## Ti8CN4 [#166], neutral N monovacancy (site 2 of 2), 26-atom supercell, elemental reference states
rMS-RPBEl results
remark: doubtful: it includes the strain energy of another functional's geometry
formation enthalpy: 3.95 eV

## intermetallic La2Pt3AuAl4 [#115], neutral interstitial La, 40-atom supercell, elemental reference states
PBEsol results
formation enthalpy: 1.77 eV

## AlNbO4 [P21212], neutral O vacancy (next to 1 Al and 2 Nb), 24-atom cell, from the pure elements
rev-vdW-DF2 results
remark: doubtful: it includes the strain energy of another functional's geometry
formation enthalpy: 6.52 eV

## intermetallic CaAuZnGa2 [#44], neutral Au on the Ga site (4-fold site), 25-atom supercell, elemental reference states
MS-B86bl results
remark: doubtful: it includes the strain energy of another functional's geometry
formation enthalpy: -0.01 eV

## ruthenium copper oxide RuCuO4 [#30], neutral Cu on the Ru site, 24-atom supercell, elemental reference states
HSE06 results
remark: doubtful: it includes the strain energy of another functional's geometry
formation enthalpy: 4.69 eV

## Ta4WC2N3 [#156], neutral Ta monovacancy (site 2 of 4), 40-atom supercell, elemental reference states
PBEsol results
formation enthalpy: 4.38 eV

## Ag3TaSSe3 [#160], neutral S monovacancy, 32-atom supercell, elemental reference states
HSE06 results
remark: doubtful: it includes the strain energy of another functional's geometry
formation enthalpy: 2.53 eV

## Zr3Pt2PdZn3 [P31m], neutral B interstitial, 27-atom cell, from the pure elements
PET-OMAD-S (machine-learned potential) results
formation enthalpy: 1.31 eV

## intermetallic SrPd2In [#166], neutral Pd monovacancy, 32-atom supercell, elemental reference states
r²SCAN results
remark: doubtful
formation enthalpy: 1.05 eV

## Ba2H3I [P-3m1], neutral F interstitial, 24-atom cell, from the pure elements
r²SCAN results
formation enthalpy: -2.99 eV

## Sr2Au [I4/mcm], neutral Au vacancy, 24-atom cell, Au-rich
r²SCAN results
formation enthalpy: 1.83 eV

## intermetallic V2MoFe [#123], neutral vanadium monovacancy, 32-atom supercell, elemental reference states
vdW-DF2 results
remark: doubtful: it includes the strain energy of another functional's geometry
formation enthalpy: 1.90 eV

## zirconium vanadium oxide ZrVO4 [#13], neutral H in an interstitial position, 24-atom supercell, elemental reference states
r²SCAN results
formation enthalpy: 0.50 eV

## hafnium tantalum niobium carbide HfTa4Nb2C7 [#2], neutral Hf on the Nb site, 28-atom supercell, elemental reference states
r²SCAN results
formation enthalpy: -0.98 eV

## InB5P3As3 [#8], neutral As monovacancy (next to 4 B), 36-atom supercell, elemental reference states
PBEsol results
formation enthalpy: 4.01 eV

## strontium vanadium nickel arsenide SrVNiAs2 [#119], neutral H in an interstitial position, 25-atom supercell, elemental reference states
r²SCAN+rVV10 results
remark: doubtful: it includes the strain energy of another functional's geometry
formation enthalpy: 0.37 eV

## intermetallic RhCo5Pt2 [#139], neutral Pt monovacancy, 32-atom supercell, elemental reference states
MACE-MPA-0 (machine-learned potential) results
formation enthalpy: 2.33 eV

## intermetallic MgTa3Fe8 [#156], neutral Ta monovacancy (next to 12 Fe, 1 Mg and 3 Ta), 36-atom supercell, elemental reference states
PBEsol results
remark: doubtful: the cells may be in different spin or electronic states, so their differences needn't come from the stated change
formation enthalpy: 3.52 eV

## SnGe3Se8 [#5], neutral Ge monovacancy (site 1 of 2), 36-atom supercell, elemental reference states
LDA results
remark: doubtful: it relaxed to a cell whose proportions differ from the given one's by over 8%
formation enthalpy: 2.43 eV

## Ga5AlPAs5 [Cm], neutral As vacancy (site 3 of 5), 36-atom cell, from the pure elements
r²SCAN+D4 results
remark: doubtful: it includes the strain energy of another functional's geometry
formation enthalpy: 4.01 eV

## intermetallic Sr2Pd3InSn4 [#115], neutral Pd on the Sn site (site 3 of 3), 30-atom supercell, elemental reference states
optB88-vdW results
remark: doubtful: it includes the strain energy of another functional's geometry
formation enthalpy: 0.12 eV

## indium gallium nitride In3Ga5N8 [#6], neutral N monovacancy (site 6 of 8), 32-atom supercell, elemental reference states
PBEsol results
formation enthalpy: 2.32 eV

## Hf4CuGaC2 [P-6m2], neutral Hf vacancy (site 1 of 2), 32-atom cell, from the pure elements
r²SCAN+SOC results
formation enthalpy: 5.32 eV

## magnesium zinc oxide Mg3Zn5O8 [#6], neutral O monovacancy (site 4 of 8), 32-atom supercell, elemental reference states
r²SCAN results
formation enthalpy: 4.25 eV